Q: What does r2SCAN+rVV10 give for Ti5As2 [P4/mmm]?
A: The net magnetic moment μ is 0.00 μB per atom.